| Crystal | System | Functional | Remark | Result |
|---|---|---|---|---|
| aqueous-phase HF plus H3O⁺ step cleaving the Ge-Ge bond of Ge(GeH3)3-GeH3 (cluster representation of germanium) | 3 further explicit waters, etchant at 1 mol/L, its parts already together, dissociative path | LC-ωPBE-D3(BJ)/SMD//B3LYP-D4 | this method missed its lab check | Gibbs free energy of association of the separated reactants into the reactant complex at 25 °C 27.0 kJ/mol; Gibbs energy of the first transition state relative to the separated reactants (Ge-Ge breaks and 2 H transfers, 25 °C) 174.5 kJ/mol; G_INT − ΣG(isolated reactants) at 25 °C for the bond-broken intermediate with the vacated site unoccupied 129.2 kJ/mol; Gibbs free energy of TS2 (Ge–F bond formation and 2 H transfers) relative to the separated reactants at 25 °C 131.6 kJ/mol; ΔG(separated reactants → product complex) at 25 °C 43.2 kJ/mol |
| aqueous reaction of water with the ZrO2 model cluster Zr(OH)F2-OZr(OH)3 that breaks the Zr–O bond | 3 further explicit waters, in pure water, hydrolysis | PBE0-D3(BJ)/SMD//B3LYP-D4 | this method missed its lab check; includes the metal's uptake of water; the metal may hold too few waters; forms with a further bridge, which can be much lower, were left out | Gibbs free energy of association of the separated reactants into the reactant complex at 25 °C -76.3 kJ/mol; Gibbs energy of activation Δ‡G from separated reactants (zirconium–oxygen bond cleavage, T = 25 °C) -30.6 kJ/mol; ΔG(separated reactants → product complex) at 25 °C -48.0 kJ/mol |
| In silicate In-O scission by H2O2(aq) (cluster model In(OH)2(H2O)-OSi(OH)3, no O-O scission) | 3 further explicit waters, etchant at 1 mol/L, a path on which the metal first binds the new group | LC-ωPBE-D3(BJ)/SMD//B3LYP-D4 | this method missed its lab check; includes the metal's uptake of water; the metal may hold too few waters; forms with a further bridge, which can be much lower, were left out | Gibbs free energy of association of the separated reactants into the reactant complex at 25 °C -28.1 kJ/mol; ΔG_TS1 relative to the sum of the isolated reactants (In–O bond making, T = 25 °C) -4.8 kJ/mol; ΔG of the first intermediate (bond unbroken, new non-aqua ligand on the metal) vs. separated reactants at 25 °C -7.7 kJ/mol; G_rel of the 2nd TS (2 H transfers, T = 25 °C, zero at isolated reactants) -6.0 kJ/mol; G_rel of intermediate 2 after coordination of a new non-water ligand to the metal and before bond cleavage (25 °C, reference: separated reactants) -17.5 kJ/mol; Gibbs free energy of TS3 (2 H transfers) relative to the separated reactants at 25 °C 3.9 kJ/mol |
| aqueous Hf-O scission with OH⁻ as the etching species (HfF3-OHf(OH)3 cluster for HfO2) | 3 further explicit waters, etchant at 1 mol/L, hydrolysis | PBE0-D3(BJ)/SMD//B3LYP-D4 | this method missed its lab check; includes the metal's uptake of water; the metal may hold too few waters; forms with a further bridge, which can be much lower, were left out | Gibbs free energy of association of the separated reactants into the reactant complex at 25 °C -156.8 kJ/mol; Gibbs energy of activation Δ‡G from separated reactants (hafnium–oxygen bond cleavage, T = 25 °C) -94.7 kJ/mol; ΔG(separated reactants → product complex) at 25 °C -118.8 kJ/mol |
| aqueous Zn-Se scission with OH⁻ as the etching species (Zn(OH)(H2O)2-SeH cluster for ZnSe) | 3 further explicit waters, etchant at 1 mol/L, hydrolysis | ωB97M-V/C-PCM//B3LYP-D4 | this method missed its lab check; includes the metal's uptake of water; the metal may hold too few waters | Gibbs free energy of association of the separated reactants into the reactant complex at 25 °C -50.5 kJ/mol; free-energy barrier from the separated reactants for Zn–O bond formation and Zn–Se bond cleavage at 25 °C -9.4 kJ/mol; ΔG(separated reactants → product complex) at 25 °C -12.7 kJ/mol |
| acid attack by aqueous H3O⁺ on the silicon nitride model cluster SiF3-NHSi(OH)3 with hydrolysis of its Si–N bond | 3 further explicit waters, etchant at 1 mol/L, associative path | ωB97M-V/C-PCM//B3LYP-D4 | this method missed its lab check | Gibbs free energy of association of the separated reactants into the reactant complex at 25 °C 35.2 kJ/mol; ΔG_TS1 relative to the sum of the isolated reactants (Si–O bond making, T = 25 °C) 67.3 kJ/mol; Gibbs free energy of the first intermediate (adduct) relative to the separated reactants at 25 °C 53.0 kJ/mol; free energy of the hydrogen-transfer transition state TS2 with respect to the isolated reactants at 25 °C 75.1 kJ/mol; G_rel of intermediate 2 (adduct, 25 °C, reference: reactants at infinite separation) 73.9 kJ/mol; free energy of the H-transfer transition state TS3 relative to the isolated reactants at 25 °C 74.0 kJ/mol |
| aqueous cleavage of the Si-Si bond of Si(OH)3-SiH2BH3⁻ (a cluster model of boron-doped silicon) by water | 3 further explicit waters, in pure water, associative path | r2SCAN-D4/SMD//B3LYP-D4 | this method missed its lab check | Gibbs free energy of association of the separated reactants into the reactant complex at 25 °C 2.3 kJ/mol; free energy of TS1 with respect to the isolated reactants at 25 °C (Si–O formation with 2 H transfers) 94.5 kJ/mol; Gibbs energy of the addition intermediate at 25 °C measured from the isolated reactants 95.8 kJ/mol; G_rel(TS2) for Si-Si scission and H transfer (T = 25 °C, isolated reactants = 0) 146.1 kJ/mol; ΔG(separated reactants → product complex) at 25 °C -98.9 kJ/mol |
| H2O attack on the Si–Si bond of the silicon model cluster Si(OH)3–Si(OH)3 in aqueous solution | 3 further explicit waters, in pure water, associative path | ωB97M-V/SMD//B3LYP-D4 | this method missed its lab check | Gibbs free energy of association of the separated reactants into the reactant complex at 25 °C 10.6 kJ/mol; Gibbs free energy of the first intermediate (adduct) relative to the separated reactants at 25 °C 85.2 kJ/mol; Gibbs energy change from the separated reactants to transition state 2 (Si–Si bond scission) at 25 °C 107.5 kJ/mol; ΔG of the second intermediate vs. separated reactants (bond broken, new group bound to the center, 25 °C) 59.5 kJ/mol; Gibbs free energy of TS3 (3 H transfers) relative to the separated reactants at 25 °C 89.6 kJ/mol; ΔG(separated reactants → product complex) at 25 °C -126.1 kJ/mol |
| aqueous cleavage of the Zn-O bond of Zn(OH)(H2O)2-OIn(OH)2(H2O) (a cluster model of an oxide of In, Ga, Zn or Sn, such as IGZO or ITO) by water | 3 further explicit waters, in pure water, hydrolysis | ωB97M-V/C-PCM//B3LYP-D4 | this method missed its lab check; includes the metal's uptake of water; the metal may hold too few waters; forms with a further bridge, which can be much lower, were left out | Gibbs free energy of association of the separated reactants into the reactant complex at 25 °C -34.7 kJ/mol; Gibbs energy of activation Δ‡G from separated reactants (zinc–oxygen bond cleavage, T = 25 °C) 5.4 kJ/mol; ΔG(separated reactants → product complex) at 25 °C -4.0 kJ/mol |
| NH3-aided aqueous reaction of water with the SiGe model cluster SiH(GeH3)(OH)-GeH3 that breaks the Si–Ge bond | 3 further explicit waters, etchant at 1 mol/L, associative path | r2SCAN-D4/SMD//B3LYP-D4 | this method missed its lab check | Gibbs free energy of association of the separated reactants into the reactant complex at 25 °C 3.6 kJ/mol; G_rel of the Si–O bond-forming, H-transfer transition state TS1 (25 °C, zero at separated reactants) 38.7 kJ/mol; Gibbs free energy of the first intermediate (adduct) relative to the separated reactants at 25 °C 32.5 kJ/mol; ΔG of the second intermediate vs. separated reactants (bond broken, new group bound to the center, 25 °C) 6.5 kJ/mol; free energy of the H-transfer transition state TS3 relative to the isolated reactants at 25 °C 9.8 kJ/mol; ΔG(separated reactants → product complex) at 25 °C -68.7 kJ/mol |
| wet-etch step in which aqueous HF2⁻ with NH4⁺ cleaves the Ge-Ge bond of Ge(GeH3)3-GeH3 (cluster model of Ge) | 3 further explicit waters, etchant at 1 mol/L, its parts already together, direct path with no adduct | LC-ωPBE-D3(BJ)/SMD//B3LYP-D4 | this method missed its lab check | Gibbs free energy of association of the separated reactants into the reactant complex at 25 °C 21.0 kJ/mol; Gibbs energy of the transition state relative to the separated reactants (Ge-F forming, Ge-Ge breaking and H transfer, 25 °C) 184.7 kJ/mol; ΔG(separated reactants → product complex) at 25 °C 58.7 kJ/mol |
| oxidation in water of the germanium–hydrogen bond of GeH2(GeH3)-H, a cluster representing germanium, by H2SO5 | 3 further explicit waters, etchant at 1 mol/L, its parts already together, one-step oxidation | LC-ωPBE-D3(BJ)/SMD//B3LYP-D4 | this method missed its lab check | Gibbs free energy of association of the separated reactants into the reactant complex at 25 °C 24.3 kJ/mol; TS free energy vs. isolated reactants (Ge-O and H-O made, Ge-H and O-O broken, with H transfer) at 25 °C 138.6 kJ/mol; ΔG(separated reactants → product complex) at 25 °C -374.4 kJ/mol |